Computed values

- elementary step CF3C(O)CC(CF3)O* + * → CC(CF3)O* + CF3CO* on Ru(0001): rev-vdW-DF2 (remark: this method missed its lab check) activation barrier from the adsorbed reactant 0.66 eV
- SiClN(CH3)2* dissociation to N(CH3)2* + SiCl* on Mo3Si(110)-Si: RPBE//rev-vdW-DF2 activation barrier from the adsorbed reactant 0.62 eV
- the reaction tmeda* → CH3N(CH2)CH2CH2N(CH3)CH3* + H* on Ni/Si-terminated NiSi(111), tmeda: tetramethylethylenediamine: RPBE//rev-vdW-DF2 activation barrier from the adsorbed reactant 1.22 eV, energy of the transition state relative to the gas-phase reactant 1.30 eV
- reaction Co(Cp)* → Co(cyclo[CCHCHCHCH])* + H* on Al/Co-terminated CoAl(110): optB88-vdW//rev-vdW-DF2 (remark: the same calculation in rev-vdW-DF2 missed its lab check) activation barrier from the adsorbed reactant 1.20 eV